At the rigid-ion Morse (force field) level, Ba2SrTi3O9 [Pmm2, orthorhombic] (remark: doubtful; without LO-TO splitting) shows a highest zone-center phonon of 698 cm-1.
At the LDA level, Al5InN6 [P-3m1] shows a volume of 8.7 Å³/atom.